{"formula": "intermetallic La2Pd5Ga3", "sg": "Ibam", "xc": "r²SCAN", "unscreened plasma energy of free electrons [eV]": 3.14, "least unscreened plasma energy over polarisations [eV]": 2.55, "lowest plasmon [eV]": 12.01, "plasmonic quality −ε1/ε2 at 633 nm": 0.27, "sunlight absorbed by an opaque piece [%]": 39, "daylight through a 10 nm film [%]": 30}
{"formula": "Mg2RhIr", "sg": "Fm-3m", "xc": "r²SCAN", "unscreened plasma energy of free electrons [eV]": 7.79, "lowest plasmon [eV]": 15.55, "plasmonic quality −ε1/ε2 at 633 nm": 0.90, "sunlight absorbed by an opaque piece [%]": 27, "daylight through a 10 nm film [%]": 41, "mean interband ε2 from 800 to 2500 nm": 11}
{"formula": "Hf3Pd3Al2", "sg": "P63/mcm", "xc": "r²SCAN", "unscreened plasma energy of free electrons [eV]": 2.79, "least unscreened plasma energy over polarisations [eV]": 2.32, "lowest plasmon [eV]": 15.71, "sunlight absorbed by an opaque piece [%]": 43, "daylight through a 10 nm film [%]": 18, "width of hyperbolic range [eV]": 0.00}
{"formula": "intermetallic PdHg", "sg": "P213", "xc": "r²SCAN", "unscreened plasma energy of free electrons [eV]": 5.19, "plasmonic quality −ε1/ε2 at 633 nm": 0.60, "sunlight absorbed by an opaque piece [%]": 34, "daylight through a 10 nm film [%]": 37, "mean interband ε2 from 800 to 2500 nm": 47}
{"formula": "Sc3SiN2", "sg": "P63/mmc", "xc": "r²SCAN", "unscreened plasma energy of free electrons [eV]": 3.60, "least unscreened plasma energy over polarisations [eV]": 1.61, "lowest plasmon [eV]": 13.95, "plasmonic quality −ε1/ε2 at 633 nm": 0.16, "sunlight absorbed by an opaque piece [%]": 48, "daylight through a 10 nm film [%]": 37}
{"formula": "intermetallic Nb4Pd4Pt3", "sg": "C2/m", "xc": "r²SCAN", "unscreened plasma energy of free electrons [eV]": 4.80, "least unscreened plasma energy over polarisations [eV]": 2.20, "lowest plasmon [eV]": 11.56, "plasmonic quality −ε1/ε2 at 633 nm": 0.04, "sunlight absorbed by an opaque piece [%]": 38, "daylight through a 10 nm film [%]": 20}
{"formula": "ordered Mg0.8Zn0.2", "sg": "I4/m", "xc": "r²SCAN", "unscreened plasma energy of free electrons [eV]": 7.88, "least unscreened plasma energy over polarisations [eV]": 7.39, "lowest plasmon [eV]": 11.21, "plasmonic quality −ε1/ε2 at 633 nm": 3.3, "sunlight absorbed by an opaque piece [%]": 10, "daylight through a 10 nm film [%]": 21}
{"formula": "intermetallic Pd6GaSn", "sg": "P4/mmm", "xc": "r²SCAN", "unscreened plasma energy of free electrons [eV]": 4.16, "least unscreened plasma energy over polarisations [eV]": 4.09, "plasmonic quality −ε1/ε2 at 633 nm": 0.16, "sunlight absorbed by an opaque piece [%]": 38, "daylight through a 10 nm film [%]": 15, "width of hyperbolic range [eV]": 0.00}
{"formula": "intermetallic BaMgAu4In2", "sg": "R-3m", "xc": "r²SCAN", "unscreened plasma energy of free electrons [eV]": 5.45, "least unscreened plasma energy over polarisations [eV]": 2.71, "lowest plasmon [eV]": 9.71, "plasmonic quality −ε1/ε2 at 633 nm": 0.24, "sunlight absorbed by an opaque piece [%]": 30, "daylight through a 10 nm film [%]": 19}
{"formula": "intermetallic La3Ag2Ga", "sg": "P4/mmm", "xc": "r²SCAN", "unscreened plasma energy of free electrons [eV]": 3.63, "least unscreened plasma energy over polarisations [eV]": 3.22, "lowest plasmon [eV]": 10.92, "plasmonic quality −ε1/ε2 at 633 nm": 0.38, "sunlight absorbed by an opaque piece [%]": 39, "daylight through a 10 nm film [%]": 31}
{"formula": "intermetallic Ba4CuAu3", "sg": "Pmm2", "xc": "r²SCAN", "unscreened plasma energy of free electrons [eV]": 3.64, "least unscreened plasma energy over polarisations [eV]": 2.67, "lowest plasmon [eV]": 7.12, "plasmonic quality −ε1/ε2 at 633 nm": 0.64, "sunlight absorbed by an opaque piece [%]": 46, "daylight through a 10 nm film [%]": 53}
{"formula": "intermetallic MoZn7", "sg": "Fm-3m", "xc": "r²SCAN", "unscreened plasma energy of free electrons [eV]": 4.39, "lowest plasmon [eV]": 13.60, "sunlight absorbed by an opaque piece [%]": 44, "daylight through a 10 nm film [%]": 20, "mean interband ε2 from 800 to 2500 nm": 36}
{"formula": "scandium tin nitride (Sc10Sn4N3)", "sg": "I4/mmm", "xc": "r²SCAN", "unscreened plasma energy of free electrons [eV]": 2.56, "least unscreened plasma energy over polarisations [eV]": 1.58, "lowest plasmon [eV]": 14.81, "sunlight absorbed by an opaque piece [%]": 54, "daylight through a 10 nm film [%]": 34, "width of hyperbolic range [eV]": 0.00}
{"formula": "intermetallic CaAg3Zn", "sg": "I4mm", "xc": "r²SCAN", "unscreened plasma energy of free electrons [eV]": 6.00, "least unscreened plasma energy over polarisations [eV]": 5.82, "lowest plasmon [eV]": 7.98, "plasmonic quality −ε1/ε2 at 633 nm": 1.8, "sunlight absorbed by an opaque piece [%]": 19, "daylight through a 10 nm film [%]": 41}
{"formula": "Ir4Zn2GaGe", "sg": "P4/mmm", "xc": "r²SCAN", "unscreened plasma energy of free electrons [eV]": 5.66, "least unscreened plasma energy over polarisations [eV]": 5.61, "lowest plasmon [eV]": 19.91, "sunlight absorbed by an opaque piece [%]": 46, "daylight through a 10 nm film [%]": 27, "width of hyperbolic range [eV]": 0.00}
{"formula": "hafnium zirconium copper silicide (Hf2ZrCu4Si4)", "sg": "Immm", "xc": "r²SCAN", "unscreened plasma energy of free electrons [eV]": 3.60, "least unscreened plasma energy over polarisations [eV]": 3.34, "lowest plasmon [eV]": 17.92, "sunlight absorbed by an opaque piece [%]": 49, "daylight through a 10 nm film [%]": 20, "width of hyperbolic range [eV]": 0.00}